WBe₂B₂ in I4/mmm by r2SCAN → magnetic moment 0.00 μ_B/atom
stannite-type Cu₂MnSnSe₄ by r²SCAN+rVV10 → largest atomic magnetic moment 4.23 μ_B, saturation magnetization 0.00 T, E(lowest non-FM order) − E(FM) -14 meV per magnetic atom
AgErSe2 in R-3m by r²SCAN+rVV10 → crystal density 7.70 g/cm³, E_compound − E_competing phases 35 meV atom⁻¹ [experiment: AgErSe2 (orthorhombic, AgErSe2 type, P212121): density = 7.25 g/cm³ (direct density measurement)]
MnTcO₃ in R3̄, double counting: following, kelvin: 600 by PBEsol+DMFT at 600 K → relative DMFT spectral weight of the magnetic ions at the poorer gap edge (taken as 0 for no gap or a gap set by a wide band) 53 %